DFT results

Formula, Symmetry, Case, Theory, Remark, net spin moment [Bohr magnetons per atom]
Fe2Ir3, "R-3m, No. 166", -, DFT (PBEsol), -, 0.94
RhPt2Zn, "I4/mmm, No. 139", "(100) face, 3.8 Å film", HSEsol, -, 0.28
Zr3CoNi2Al3, -, "thin (10-10)-oriented layer, about 12 Å thick (on the ordered crystal's own axes), with Fe for the outermost Ni", DFT (PBEsol), -, 0.02
EuHBr (europium hydride bromide), "P4/nmm, No. 129", -, HSE06 hybrid DFT, -, 2.33
PbCuF4, "C2/m, No. 12", "(010) face, 5.7 Å film", DFT (PBEsol), -, 0.17
MgSc2Fe, "P4/mmm, No. 123", "(110) face, 4.4 Å film", r²SCAN+rVV10, -, 0.28
Mg4Co, "C2/c, No. 15", "(001) face, 15.6 Å film", DFT (PBEsol), -, 0.15
Y3MnAl3Si2, "P-62m, No. 189", "(10-10) face, 17.7 Å film", DFT-LDA, not the ground state, 0.23